Calculated properties

- InGaZnO4 quenched into the amorphous state at 270 K ps⁻¹, O atom (neighbours Zn at 1.96 Å (which has 4 O), In at 2.10 Å (6 O), Zn at 2.14 Å (4 O), In at 2.20 Å (6 O)), defect-free, quenched sample 6, 1 eV broadening, energy scale calibrated to ZnO's measured peak: r2SCAN with half a core hole (remark: such values missed their lab check; a learned potential made the glass) O K-edge absorption threshold (taken at a cross-section of 0.25 Mb) 531.83 eV, absorption-weighted mean photon energy ⟨E⟩ at the O K edge from 528 to 548 eV 538.52 eV, oxygen K-edge absorption peak energy (1st of 2 peaks) 534.1 eV, energy position of oxygen K-edge XANES peak 2 of 2 538.1 eV